Relaxed structures from a DFT study of the solute Au on the (111) surface of Cu (Fm-3m); unreconstructed, with the B step (close-packed, with a triangular microfacet), on the vicinal (332) surface with terraces 11.7 Å wide, one Au per 7.6 Å of step

They can include metastable forms, forms that only their symmetry keeps from distorting, and reference structures, such as a clean host or a free molecule. Many lattices were held, and may come from another functional.

A slab (1 Au and 80 Cu atoms), relaxed in PBEsol with the first 39 atoms held:
81
Lattice="7.5721 0 0 0 11.8387 0 0 0 23.9" pbc="T T F"
Cu 1.262 7.534 5.503
Cu 3.786 7.534 5.503
Cu 6.31 7.534 5.503
Cu 0 9.686 5.884
Cu 2.524 9.686 5.884
Cu 5.048 9.686 5.884
Cu 1.262 0 6.264
Cu 3.786 0 6.264
Cu 6.31 0 6.264
Cu 0 2.152 6.645
Cu 2.524 2.152 6.645
Cu 5.048 2.152 6.645
Cu 1.262 4.305 7.025
Cu 3.786 4.305 7.025
Cu 6.31 4.305 7.025
Cu 0 6.457 7.406
Cu 2.524 6.457 7.406
Cu 5.048 6.457 7.406
Cu 1.262 8.61 7.786
Cu 3.786 8.61 7.786
Cu 6.31 8.61 7.786
Cu 0 10.762 8.167
Cu 2.524 10.762 8.167
Cu 5.048 10.762 8.167
Cu 1.262 1.076 8.547
Cu 3.786 1.076 8.547
Cu 6.31 1.076 8.547
Cu 0 3.229 8.928
Cu 2.524 3.229 8.928
Cu 5.048 3.229 8.928
Cu 1.262 5.381 9.308
Cu 3.786 5.381 9.308
Cu 6.31 5.381 9.308
Cu 0 7.534 9.689
Cu 2.524 7.534 9.689
Cu 5.048 7.534 9.689
Cu 1.262 9.686 10.069
Cu 3.786 9.686 10.069
Cu 6.31 9.686 10.069
Cu 0 11.834 10.438
Cu 2.524 11.835 10.436
Cu 5.048 11.835 10.436
Cu 1.261 2.153 10.804
Cu 3.786 2.151 10.806
Cu 6.311 2.153 10.804
Cu 0 4.31 11.181
Cu 2.525 4.309 11.18
Cu 5.048 4.309 11.18
Cu 1.263 6.449 11.581
Cu 6.309 6.449 11.581
Cu 3.786 6.45 11.576
Cu 0 8.581 11.962
Cu 2.523 8.59 11.967
Cu 5.049 8.59 11.967
Cu 1.271 10.76 12.328
Cu 3.786 10.752 12.33
Cu 6.301 10.76 12.328
Cu 0 1.079 12.697
Cu 2.523 1.08 12.691
Cu 5.049 1.08 12.691
Cu 1.263 3.244 13.047
Cu 3.786 3.244 13.047
Cu 6.309 3.244 13.047
Cu 0 5.423 13.488
Cu 2.529 5.424 13.489
Cu 5.043 5.424 13.489
Cu 1.286 7.505 13.902
Cu 3.786 7.544 13.877
Cu 6.286 7.505 13.902
Cu 2.563 9.697 14.243
Cu 5.009 9.697 14.243
Au 0 9.669 14.411
Cu 1.287 0.047 14.608
Cu 3.786 0.018 14.582
Cu 6.286 0.047 14.608
Cu 0 2.154 14.945
Cu 2.527 2.154 14.945
Cu 5.045 2.154 14.945
Cu 1.264 4.263 15.246
Cu 3.786 4.261 15.249
Cu 6.308 4.263 15.246

A slab (1 Au and 80 Cu atoms), relaxed in PBEsol with the first 39 atoms held:
81
Lattice="7.5721 0 0 0 11.8387 0 0 0 23.9" pbc="T T F"
Cu 1.262 7.534 5.503
Cu 3.786 7.534 5.503
Cu 6.31 7.534 5.503
Cu 0 9.686 5.884
Cu 2.524 9.686 5.884
Cu 5.048 9.686 5.884
Cu 1.262 0 6.264
Cu 3.786 0 6.264
Cu 6.31 0 6.264
Cu 0 2.152 6.645
Cu 2.524 2.152 6.645
Cu 5.048 2.152 6.645
Cu 1.262 4.305 7.025
Cu 3.786 4.305 7.025
Cu 6.31 4.305 7.025
Cu 0 6.457 7.406
Cu 2.524 6.457 7.406
Cu 5.048 6.457 7.406
Cu 1.262 8.61 7.786
Cu 3.786 8.61 7.786
Cu 6.31 8.61 7.786
Cu 0 10.762 8.167
Cu 2.524 10.762 8.167
Cu 5.048 10.762 8.167
Cu 1.262 1.076 8.547
Cu 3.786 1.076 8.547
Cu 6.31 1.076 8.547
Cu 0 3.229 8.928
Cu 2.524 3.229 8.928
Cu 5.048 3.229 8.928
Cu 1.262 5.381 9.308
Cu 3.786 5.381 9.308
Cu 6.31 5.381 9.308
Cu 0 7.534 9.689
Cu 2.524 7.534 9.689
Cu 5.048 7.534 9.689
Cu 1.262 9.686 10.069
Cu 3.786 9.686 10.069
Cu 6.31 9.686 10.069
Cu 0 0.001 10.432
Cu 2.523 0.001 10.431
Cu 5.049 0.001 10.431
Cu 1.263 2.157 10.808
Cu 3.786 2.159 10.808
Cu 6.309 2.157 10.808
Cu 0 4.307 11.183
Cu 2.525 4.316 11.196
Cu 5.047 4.316 11.196
Cu 1.279 6.468 11.574
Cu 3.786 6.455 11.595
Cu 6.293 6.468 11.574
Cu 0 8.606 11.958
Cu 2.527 8.608 11.955
Cu 5.045 8.608 11.955
Cu 1.263 10.758 12.322
Cu 3.786 10.762 12.315
Cu 6.309 10.758 12.322
Cu 0 1.07 12.693
Cu 2.526 1.071 12.691
Cu 5.046 1.071 12.691
Cu 1.278 3.216 13.072
Cu 3.786 3.24 13.067
Cu 6.294 3.216 13.072
Cu 2.566 5.446 13.553
Cu 5.006 5.446 13.553
Au 0 5.481 13.645
Cu 3.786 7.599 13.878
Cu 1.297 7.652 13.895
Cu 6.275 7.652 13.895
Cu 0 9.733 14.226
Cu 2.532 9.731 14.225
Cu 5.04 9.731 14.225
Cu 1.263 11.831 14.584
Cu 3.786 11.828 14.583
Cu 6.309 11.831 14.584
Cu 0 2.088 14.965
Cu 2.532 2.082 14.962
Cu 5.04 2.082 14.962
Cu 1.309 4.137 15.347
Cu 6.263 4.137 15.347
Cu 3.786 4.182 15.291

A slab (1 Au and 80 Cu atoms), relaxed in PBEsol with the first 39 atoms held:
81
Lattice="7.5721 0 0 0 11.8387 0 0 0 23.9" pbc="T T F"
Cu 1.262 7.534 5.503
Cu 3.786 7.534 5.503
Cu 6.31 7.534 5.503
Cu 0 9.686 5.884
Cu 2.524 9.686 5.884
Cu 5.048 9.686 5.884
Cu 1.262 0 6.264
Cu 3.786 0 6.264
Cu 6.31 0 6.264
Cu 0 2.152 6.645
Cu 2.524 2.152 6.645
Cu 5.048 2.152 6.645
Cu 1.262 4.305 7.025
Cu 3.786 4.305 7.025
Cu 6.31 4.305 7.025
Cu 0 6.457 7.406
Cu 2.524 6.457 7.406
Cu 5.048 6.457 7.406
Cu 1.262 8.61 7.786
Cu 3.786 8.61 7.786
Cu 6.31 8.61 7.786
Cu 0 10.762 8.167
Cu 2.524 10.762 8.167
Cu 5.048 10.762 8.167
Cu 1.262 1.076 8.547
Cu 3.786 1.076 8.547
Cu 6.31 1.076 8.547
Cu 0 3.229 8.928
Cu 2.524 3.229 8.928
Cu 5.048 3.229 8.928
Cu 1.262 5.381 9.308
Cu 3.786 5.381 9.308
Cu 6.31 5.381 9.308
Cu 0 7.534 9.689
Cu 2.524 7.534 9.689
Cu 5.048 7.534 9.689
Cu 1.262 9.686 10.069
Cu 3.786 9.686 10.069
Cu 6.31 9.686 10.069
Cu 0 0 10.436
Cu 2.524 0 10.436
Cu 5.048 11.837 10.433
Cu 1.262 2.156 10.806
Cu 3.786 2.155 10.804
Cu 6.31 2.155 10.804
Cu 0 4.314 11.188
Cu 2.524 4.314 11.188
Cu 5.048 4.315 11.181
Cu 1.262 6.454 11.579
Cu 3.787 6.455 11.578
Cu 6.309 6.455 11.578
Cu 0.001 8.594 11.962
Cu 2.523 8.594 11.962
Cu 5.048 8.595 11.96
Cu 1.262 10.753 12.323
Cu 3.786 10.752 12.323
Cu 6.31 10.752 12.323
Cu 0 1.077 12.694
Cu 2.524 1.077 12.694
Cu 5.048 1.072 12.686
Cu 1.262 3.243 13.052
Cu 3.79 3.246 13.051
Cu 6.306 3.246 13.051
Cu 5.048 5.447 13.499
Cu 2.541 5.459 13.489
Cu 7.555 5.459 13.489
Cu 1.262 7.57 13.88
Cu 3.789 7.573 13.879
Cu 6.307 7.573 13.879
Cu 0 9.7 14.222
Cu 2.524 9.7 14.222
Cu 5.048 9.703 14.222
Cu 1.262 11.826 14.575
Cu 3.787 11.826 14.577
Cu 6.309 11.826 14.577
Cu 5.048 2.116 14.933
Cu 2.541 2.099 14.951
Cu 7.555 2.099 14.951
Cu 3.823 4.246 15.26
Cu 6.273 4.246 15.26
Au 1.262 4.306 15.428

A slab (1 Au and 81 Cu atoms), relaxed in PBEsol with the first 39 atoms held:
82
Lattice="7.5721 0 0 0 11.8387 0 0 0 23.9" pbc="T T F"
Cu 1.262 7.534 5.503
Cu 3.786 7.534 5.503
Cu 6.31 7.534 5.503
Cu 0 9.686 5.884
Cu 2.524 9.686 5.884
Cu 5.048 9.686 5.884
Cu 1.262 0 6.264
Cu 3.786 0 6.264
Cu 6.31 0 6.264
Cu 0 2.152 6.645
Cu 2.524 2.152 6.645
Cu 5.048 2.152 6.645
Cu 1.262 4.305 7.025
Cu 3.786 4.305 7.025
Cu 6.31 4.305 7.025
Cu 0 6.457 7.406
Cu 2.524 6.457 7.406
Cu 5.048 6.457 7.406
Cu 1.262 8.61 7.786
Cu 3.786 8.61 7.786
Cu 6.31 8.61 7.786
Cu 0 10.762 8.167
Cu 2.524 10.762 8.167
Cu 5.048 10.762 8.167
Cu 1.262 1.076 8.547
Cu 3.786 1.076 8.547
Cu 6.31 1.076 8.547
Cu 0 3.229 8.928
Cu 2.524 3.229 8.928
Cu 5.048 3.229 8.928
Cu 1.262 5.381 9.308
Cu 3.786 5.381 9.308
Cu 6.31 5.381 9.308
Cu 0 7.534 9.689
Cu 2.524 7.534 9.689
Cu 5.048 7.534 9.689
Cu 1.262 9.686 10.069
Cu 3.786 9.686 10.069
Cu 6.31 9.686 10.069
Cu 0 11.834 10.438
Cu 2.524 11.834 10.438
Cu 5.048 11.834 10.438
Cu 1.262 2.153 10.807
Cu 3.786 2.153 10.807
Cu 6.31 2.156 10.81
Cu 0 4.313 11.186
Cu 2.524 4.309 11.188
Cu 5.048 4.313 11.186
Cu 1.258 6.459 11.578
Cu 3.79 6.459 11.578
Cu 6.31 6.455 11.584
Cu 0.003 8.598 11.963
Cu 2.524 8.598 11.958
Cu 5.045 8.598 11.963
Cu 1.266 10.748 12.335
Cu 3.782 10.748 12.335
Cu 6.31 10.753 12.327
Cu 0 1.072 12.691
Cu 2.524 1.073 12.693
Cu 5.048 1.072 12.691
Cu 1.258 3.24 13.063
Cu 3.79 3.24 13.063
Cu 6.31 3.245 13.056
Cu 2.524 5.4 13.44
Cu 5.057 5.436 13.504
Cu 7.564 5.436 13.504
Cu 1.237 7.597 13.88
Cu 3.811 7.597 13.88
Cu 6.31 7.572 13.87
Cu 5.054 9.719 14.234
Cu 7.566 9.719 14.234
Cu 2.524 9.703 14.254
Cu 1.262 0.002 14.585
Cu 3.786 0.002 14.585
Cu 6.31 0.01 14.582
Cu 0.006 2.135 14.941
Cu 2.524 2.128 14.942
Cu 5.042 2.135 14.941
Cu 1.254 4.24 15.304
Cu 3.794 4.24 15.304
Cu 6.31 4.238 15.251
Au 2.524 6.433 15.76

A slab (1 Au and 81 Cu atoms), relaxed in PBEsol with the first 39 atoms held:
82
Lattice="7.5721 0 0 0 11.8387 0 0 0 23.9" pbc="T T F"
Cu 1.262 7.534 5.503
Cu 3.786 7.534 5.503
Cu 6.31 7.534 5.503
Cu 0 9.686 5.884
Cu 2.524 9.686 5.884
Cu 5.048 9.686 5.884
Cu 1.262 0 6.264
Cu 3.786 0 6.264
Cu 6.31 0 6.264
Cu 0 2.152 6.645
Cu 2.524 2.152 6.645
Cu 5.048 2.152 6.645
Cu 1.262 4.305 7.025
Cu 3.786 4.305 7.025
Cu 6.31 4.305 7.025
Cu 0 6.457 7.406
Cu 2.524 6.457 7.406
Cu 5.048 6.457 7.406
Cu 1.262 8.61 7.786
Cu 3.786 8.61 7.786
Cu 6.31 8.61 7.786
Cu 0 10.762 8.167
Cu 2.524 10.762 8.167
Cu 5.048 10.762 8.167
Cu 1.262 1.076 8.547
Cu 3.786 1.076 8.547
Cu 6.31 1.076 8.547
Cu 0 3.229 8.928
Cu 2.524 3.229 8.928
Cu 5.048 3.229 8.928
Cu 1.262 5.381 9.308
Cu 3.786 5.381 9.308
Cu 6.31 5.381 9.308
Cu 0 7.534 9.689
Cu 2.524 7.534 9.689
Cu 5.048 7.534 9.689
Cu 1.262 9.686 10.069
Cu 3.786 9.686 10.069
Cu 6.31 9.686 10.069
Cu 2.526 0.002 10.429
Cu 7.57 0.002 10.429
Cu 5.048 11.835 10.443
Cu 3.786 2.149 10.813
Cu 6.31 2.149 10.813
Cu 1.262 2.153 10.806
Cu 0.001 4.312 11.185
Cu 2.523 4.312 11.185
Cu 5.048 4.312 11.18
Cu 3.786 6.449 11.577
Cu 6.31 6.449 11.577
Cu 1.262 6.455 11.588
Cu 0.004 8.594 11.969
Cu 2.52 8.594 11.969
Cu 5.048 8.593 11.962
Cu 1.262 10.758 12.312
Cu 3.78 10.755 12.331
Cu 6.316 10.755 12.331
Cu 0.002 1.067 12.701
Cu 2.522 1.067 12.701
Cu 5.048 1.065 12.71
Cu 3.788 3.244 13.05
Cu 6.308 3.244 13.05
Cu 1.262 3.245 13.051
Cu 0 5.438 13.5
Cu 2.524 5.438 13.5
Cu 5.048 5.433 13.495
Cu 3.793 7.544 13.87
Cu 6.303 7.544 13.87
Cu 1.262 7.553 13.909
Cu 2.56 9.68 14.213
Cu 5.048 9.694 14.215
Cu 7.536 9.68 14.213
Cu 1.262 0.036 14.599
Cu 3.789 11.835 14.609
Cu 6.307 11.835 14.609
Cu 2.529 2.147 14.942
Cu 5.048 2.134 14.948
Cu 7.567 2.147 14.942
Cu 1.262 4.254 15.246
Cu 3.788 4.251 15.244
Cu 6.309 4.251 15.244
Au 1.262 10.048 16.31

A slab (1 Au and 81 Cu atoms), relaxed in PBEsol with the first 39 atoms held:
82
Lattice="7.5721 0 0 0 11.8387 0 0 0 23.9" pbc="T T F"
Cu 1.262 7.534 5.503
Cu 3.786 7.534 5.503
Cu 6.31 7.534 5.503
Cu 0 9.686 5.884
Cu 2.524 9.686 5.884
Cu 5.048 9.686 5.884
Cu 1.262 0 6.264
Cu 3.786 0 6.264
Cu 6.31 0 6.264
Cu 0 2.152 6.645
Cu 2.524 2.152 6.645
Cu 5.048 2.152 6.645
Cu 1.262 4.305 7.025
Cu 3.786 4.305 7.025
Cu 6.31 4.305 7.025
Cu 0 6.457 7.406
Cu 2.524 6.457 7.406
Cu 5.048 6.457 7.406
Cu 1.262 8.61 7.786
Cu 3.786 8.61 7.786
Cu 6.31 8.61 7.786
Cu 0 10.762 8.167
Cu 2.524 10.762 8.167
Cu 5.048 10.762 8.167
Cu 1.262 1.076 8.547
Cu 3.786 1.076 8.547
Cu 6.31 1.076 8.547
Cu 0 3.229 8.928
Cu 2.524 3.229 8.928
Cu 5.048 3.229 8.928
Cu 1.262 5.381 9.308
Cu 3.786 5.381 9.308
Cu 6.31 5.381 9.308
Cu 0 7.534 9.689
Cu 2.524 7.534 9.689
Cu 5.048 7.534 9.689
Cu 1.262 9.686 10.069
Cu 3.786 9.686 10.069
Cu 6.31 9.686 10.069
Cu 0 0 10.43
Cu 2.526 11.836 10.437
Cu 5.046 11.836 10.437
Cu 3.786 2.148 10.815
Cu 1.262 2.154 10.804
Cu 6.31 2.154 10.804
Cu 0 4.308 11.187
Cu 2.523 4.311 11.185
Cu 5.049 4.311 11.185
Cu 1.262 6.448 11.576
Cu 6.31 6.448 11.576
Cu 3.786 6.452 11.58
Cu 0 8.598 11.966
Cu 2.521 8.596 11.968
Cu 5.051 8.596 11.968
Cu 3.786 10.75 12.343
Cu 1.262 10.756 12.325
Cu 6.31 10.756 12.325
Cu 0 1.071 12.691
Cu 2.516 1.07 12.701
Cu 5.056 1.07 12.701
Cu 1.26 3.238 13.056
Cu 3.786 3.246 13.05
Cu 6.312 3.238 13.056
Cu 0 5.433 13.497
Cu 2.525 5.435 13.499
Cu 5.048 5.435 13.499
Cu 1.269 7.542 13.868
Cu 6.303 7.542 13.868
Cu 3.786 7.555 13.878
Cu 0 9.649 14.205
Cu 2.525 9.691 14.241
Cu 5.047 9.691 14.241
Cu 1.3 0.021 14.594
Cu 3.786 0.003 14.583
Cu 6.272 0.021 14.594
Cu 2.53 2.147 14.946
Cu 5.042 2.147 14.946
Cu 0 2.131 14.96
Cu 1.262 4.251 15.247
Cu 3.786 4.256 15.248
Cu 6.31 4.251 15.247
Au 0 10.768 16.425
